Computed values

Formula  Space group  Method  Result
Pt-In compound Pt₈In  No. 139  DFT-r2SCAN  shortest Pt–Pt bond length 2.80 Å; closest Pt–In contact distance 2.81 Å
sodium rhodium fluoride (NaRhF₅)  No. 15  DFT-HSE06  calculated bandgap energy 2.5 eV
Ca2Ni2Zn  Immm  DFT-r2SCAN  C11 118 GPa; C12 64.4 GPa; C13 34.5 GPa; C22 104 GPa; C23 39.5 GPa; C33 93.5 GPa
Ti-Nb-Al compound Ti₃NbAl₃  No. 176  DFT-r2SCAN  reflectance at 450 nm 57 %; reflectance at 550 nm 53 %; reflectance at 633 nm 57 %; reflectance at 650 nm 58 %
strontium manganese tungsten oxide (Sr₂MnWO₆)  No. 14  r2SCAN+U shifted to the HSE06 gap  long-wavelength limit of the optical refractive index n∞ 2.11; ion-clamped dielectric constant 4.45; 589 nm refractive index 2.19; long-wavelength Δn 0.006; birefringence Δn at 589 nm 0.006; Abbe no. 17
yttrium cobalt arsenide (YCo₆As₄)  No. 187  DFT-r2SCAN  highest spin moment in any atom-centred sphere 1.14 μ_B
ordered Ta₀.₅Nb₀.₅Co₃  No. 25  DFT-r2SCAN  heat of formation 0.0 eV atom⁻¹
Cs-Pt-Ga compound CsPtGa  No. 67  DFT-HSE06  calculated bandgap energy 0.0 eV